{"compound": "trigonal Ta3ZrW2C3", "space_group": "P3m1", "method": "DFT (r2SCAN)", "volume [Å³/atom]": 13.7}
{"compound": "orthorhombic Al2TiO5", "space_group": "Pnnm", "method": "DFT (r2SCAN)", "volume [Å³/atom]": 11.7}
{"compound": "trigonal Ga3AlTeSe3", "space_group": "P3m1", "system": "(0001) biaxial strain, ε = +1%", "method": "rev-vdW-DF2", "volume [Å³/atom]": 26.8}
{"compound": "monoclinic Co2Ni3Pt3Al4", "space_group": "Pm", "method": "DFT (PBEsol)", "volume [Å³/atom]": 12.6}